Task: estimate the HSE06 result for monoclinic Hg3(AsO4)2 (mercury(II) arsenate) (P2_1/c).
Answer: theoretical minimum vertical gap between the valence and conduction bands 2.77 eV

Q: What does r²SCAN+rVV10 give for rhombohedral ordered SnTe0.8S0.2 (R3m)?
A: The crystallographic density Dx is 6.27 g/cm^3, the signed distance to the hull of all other phases (positive above) is 29 meV atom⁻¹ and the E_coh is 3.34 eV atom⁻¹.

Task: estimate the BSE on r²SCAN result for monoclinic SnHfO4 (P2/c).
Answer: O K-edge linear dichroism 1.35 Mb and redshift of the first oxygen K-edge peak from the conduction band onset by the Bethe-Salpeter equation 0.2 eV

Q: What does r²SCAN give for Cu2Al3 (P-3m1)?
A: The plasma frequency anisotropy ωp,mid/ωp,max along the principal axes is 1, the solar absorptance αs (flat surface) is 37 %, the T_vis (daylight, 200 nm thick film) is 0.00 %, the plasmonic quality factor −ε1/ε2 at 555 nm is 0.00, the reflectivity at 555 nm is 58 % and the reflectivity difference ΔR between polarisations at λ = 555 nm is 4 points.